We ran r2SCAN meta-GGA on Na<sub>5</sub>FCl<sub>4</sub> in I4/mmm, #139 (on the lattice of Ag5FCl4) and found that its mean distance to the closest neighbouring atom is 2.549 Å and its d<sub>avg</sub> (Na site to first-shell neighbours) is 2.648 Å.
We ran r2SCAN+D3(BJ) on As<sub>2</sub>S<sub>3</sub> in Pnma, #62 (on the lattice of As2Se3) and found that its mean distance to the closest neighbouring atom is 2.282 Å and its d<sub>avg</sub> (S site to first-shell neighbours) is 2.404 Å.
When Cu<sub>2</sub>NiSnO<sub>4</sub> in P2/m, #10 (spins 90° spiral) is calculated with GGA-PBEsol, the mean distance to the closest neighbouring atom is 1.881 Å.
We ran HSE06+D3 on 1T-PtS<sub>2</sub> (+3% biaxial strain in the (10-10) plane, other dimensions held) and found that its mean distance to the closest neighbouring atom is 2.373 Å, its minimum distance from S to its nearest neighbors is 2.373 Å and its longest S bond length in the first coordination shell is 2.392 Å.
We ran HSE06 hybrid DFT on Na2PtS2 in Immm (+1.6% uniaxial strain along [010], other dimensions held) and found that its mean distance to the closest neighbouring atom is 2.608 Å, its minimum distance from Pt to its nearest neighbors is 2.351 Å and its longest Pt bond length in the first coordination shell is 2.351 Å.
When Pt<sub>2</sub>PSb<sub>2</sub>Cl in P2<sub>1</sub>, #4 (on the lattice of Pd2PSb2Cl) is calculated with r2SCAN meta-GGA, the mean distance to the closest neighbouring atom is 2.512 Å and the ⟨d<sub>NN</sub>⟩ (Pt site, 6-fold coordination) is 2.640 Å.
We ran r2SCAN+rVV10 on rhombohedral AlBi2Se4 in R-3m, #166 (on the lattice of InBi2Se4) and found that its mean distance to the closest neighbouring atom is 2.809 Å and its ⟨d<sub>NN</sub>⟩ (Al site, 6-fold coordination) is 2.764 Å.
When BaCuCrAs2 in I-4m2 (spins 120° spiral) is calculated with GGA-PBEsol, the mean distance to the closest neighbouring atom is 2.629 Å.
We ran r2SCAN meta-GGA on Ni<sub>4</sub>BGe in P4/mmm, #123 (on the lattice of Ni4BSi) and found that its mean distance to the closest neighbouring atom is 2.131 Å and its ⟨d<sub>NN</sub>⟩ (Ge site, 8-fold coordination) is 2.274 Å.
We ran r2SCAN meta-GGA on CsRbWO<sub>4</sub> in I-4, #82 (on the lattice of CsRbOsO4) and found that its mean distance to the closest neighbouring atom is 2.065 Å and its ⟨d<sub>NN</sub>⟩ (W site, 4-fold coordination) is 1.786 Å.
We ran GGA-PBEsol on ordered Mo<sub>0.5</sub>W<sub>0.5</sub>AlCo<sub>2</sub> in Amm2, #38 (on the lattice of MoWIr2Co4) and found that its mean distance to the closest neighbouring atom is 2.453 Å and its ⟨d<sub>NN</sub>⟩ (Al site, 12-fold coordination) is 2.608 Å.
We ran r2SCAN meta-GGA on Rb<sub>2</sub>IrBr<sub>5</sub> in P4/mmm, #123 (on the lattice of Cs2IrBr5) and found that its mean distance to the closest neighbouring atom is 2.828 Å and its ⟨d<sub>NN</sub>⟩ (Rb site, 10-fold coordination) is 3.766 Å.
We ran rev-vdW-DF2 on ordered SnS<sub>0.6</sub>Se<sub>1.2</sub>Te<sub>0.2</sub> in P3m1, #156 (on the lattice of Pt5S3Se6Te) and found that its mean distance to the closest neighbouring atom is 2.639 Å and its ⟨d<sub>NN</sub>⟩ (Sn site, 6-fold coordination) is 2.652 Å.
When Nb<sub>3</sub>SnGe<sub>5</sub> in C2, #5 (on the lattice of V3SnGe5) is calculated with r2SCAN meta-GGA, the mean distance to the closest neighbouring atom is 2.599 Å and the ⟨d<sub>NN</sub>⟩ (Nb site, 10-fold coordination) is 2.747 Å.
When MnAu7 in Fm-3m (on the lattice of MnRh7) is calculated with GGA-PBEsol, the mean distance to the closest neighbouring atom is 2.663 Å and the ⟨d<sub>NN</sub>⟩ (Au site, 12-fold coordination) is 2.663 Å.
We ran r2SCAN+D3(BJ) on O in C2/m (at 6 GPa) (remark: doubtful) and found that its mean distance to the closest neighbouring atom is 1.219 Å, its minimum distance from O to its nearest neighbors is 1.218 Å and its longest O bond length in the first coordination shell is 1.220 Å.